formula & space group & theory & result \\
\hline
Cu4MnS5 & I-4 & r²SCAN & elastic constant C11 97.5 GPa; elastic constant C12 66.4 GPa; elastic constant C13 74.6 GPa; elastic constant C33 96.2 GPa; elastic constant C44 26.1 GPa; elastic constant C66 20.3 GPa \\
Sc3As & Cmcm & r²SCAN & elastic constant C44 42.9 GPa; elastic constant C55 67.2 GPa; elastic constant C66 50.7 GPa \\
MnIn2SnO6 & R-3 & r2SCAN+U & elastic constant C11 294 GPa; elastic constant C12 122 GPa; elastic constant C13 55.6 GPa; elastic constant C33 121 GPa; elastic constant C44 34.4 GPa; elastic constant C14 2.8 GPa \\
Ba3SbP & P2_1/c & r2SCAN+rVV10 & elastic constant C44 19.8 GPa; elastic constant C55 9.7 GPa; elastic constant C66 15.8 GPa; elastic constant C15 -2.9 GPa; elastic constant C25 -0.3 GPa; elastic constant C35 -7.3 GPa \\
BaRhSiN & P4/nmm & r²SCAN & elastic constant C11 161 GPa; elastic constant C12 81.7 GPa; elastic constant C13 79.6 GPa; elastic constant C33 159 GPa; elastic constant C44 40.7 GPa; elastic constant C66 79.8 GPa \\
Cd2ZrF8·6H2O & C2/c & r2SCAN+rVV10 & elastic constant C44 14.1 GPa; elastic constant C55 14.3 GPa; elastic constant C66 22.7 GPa; elastic constant C15 -0.4 GPa; elastic constant C25 -2.6 GPa; elastic constant C35 1.9 GPa \\
LaFeC2 & P4_1 & r²SCAN & elastic constant C16 0.4 GPa \\
In11Sb3O24 & P1 & r²SCAN & elastic constant C11 302 GPa; elastic constant C12 109 GPa; elastic constant C13 120 GPa; elastic constant C22 297 GPa; elastic constant C23 111 GPa; elastic constant C33 292 GPa \\
TiO2 & Pbcn & r²SCAN & elastic constant C44 112 GPa; elastic constant C55 134 GPa; elastic constant C66 126 GPa \\
Pr2SiO4Te & Pbcm & r²SCAN & elastic constant C11 220 GPa; elastic constant C12 88.0 GPa; elastic constant C13 67.3 GPa; elastic constant C22 172 GPa; elastic constant C23 71.0 GPa; elastic constant C33 185 GPa \\
In2Te3 & Imm2 & r2SCAN+rVV10 & elastic constant C11 55.7 GPa; elastic constant C12 7.1 GPa; elastic constant C13 17.3 GPa; elastic constant C22 50.2 GPa; elastic constant C23 18.3 GPa; elastic constant C33 33.8 GPa \\
Cr2SnTeO8 & Cmmm & r2SCAN+U & elastic constant C44 106 GPa; elastic constant C55 134 GPa; elastic constant C66 46.8 GPa \\
Ca2BiTaO6 & Cmc2_1 & r²SCAN & elastic constant C44 27.7 GPa; elastic constant C55 27.5 GPa; elastic constant C66 9.8 GPa \\
MgCo6As3P & P-6m2 & r²SCAN & elastic constant C11 298 GPa; elastic constant C12 109 GPa; elastic constant C13 113 GPa; elastic constant C33 263 GPa; elastic constant C44 79.5 GPa \\
Ba4Ir2CuZn & P-6m2 & r2SCAN+rVV10 & elastic constant C11 63.4 GPa; elastic constant C12 34.1 GPa; elastic constant C13 7.1 GPa; elastic constant C33 25.7 GPa; elastic constant C44 1.1 GPa \\
BaTe4O9 & C2/c & r²SCAN & elastic constant C11 49.9 GPa; elastic constant C12 20.1 GPa; elastic constant C13 11.0 GPa; elastic constant C22 55.9 GPa; elastic constant C23 16.0 GPa; elastic constant C33 122 GPa \\